Q: What does GGA-PBEsol give for RuTiS4 (Cmmm) (at 2.5 GPa)?
A: The volume is 17.6 Å3/atom.